Simulation summary

Calculations on In in dilute solid solution in Zr$_3$ScN (Pm$\bar{3}$m, No. 221) with r2SCAN yield a ΔH$_{sol}$(In on Sc site) of -1.27 eV, a Sc-site substitutional solution enthalpy of In at solute saturation of 0.34 eV and a volume change per In atom substituting for Sc of -2.0 Å3.